Within LDA, wurtzite AlN with Mg on 8.33% of the cation sites and Zr on 8.33% of the cation sites ((0001) film at +1% biaxial strain, one quasi-random Al40Mg4Zr4N48 cell) (remark: the same calculation in r2SCAN+rVV10 missed its lab check) is found to have a thickness coupling coefficient kt² of 16.9 %.